{"compound": "monoclinic La₅PbSiO₁₂", "space_group": "C2", "method": "DFT (PBEsol)", "remark": "doubtful: the cell and its end members may not have kept one structure", "energy of mixing from La5Pb2O12 and La5Si2O12 in the C2/m structure [meV/atom]": -12.41}